Simulation summary

Mg$_{2}$Sb$_{3}$ [P$\bar{3}$m1], (11$\bar{2}$0) slab, t$_{film}$ = 9.6 Å / PET-MAD-S 1.6 (machine-learned potential) / γ$_{surf}$ 0.35 J/m2
CsFe$_{2}$SiAs [I4mm], (100) slab, t$_{film}$ = 3.7 Å / GGA-PBEsol / γ$_{surf}$ 1.04 J/m2